Simulation summary

compound; symmetry; method; remark; calculated largest gap near E_F [eV]
H2VSeO5; P-1; mTASK; doubtful; 1.820